HSE06 ΔSCF gives a Si atom (bonded to 1 O at 1.67 Å and 3 Si at 2.35 to 2.37 Å; 4.4 Å from the defect's centre; 0.6 Å into the Si from the interface) at interstitial H (charge -1; 4.5 Å into the Si from the interface) in a stack of SiO2 on (110) silicon (remark: atoms' shifts narrowly missed their lab check; one small model of the interface; the frozen core made Si's shifts 12% too large in test molecules) an EB(Si 2p, with defect) − EB(Si 2p, same atom without defect) of -0.37 eV.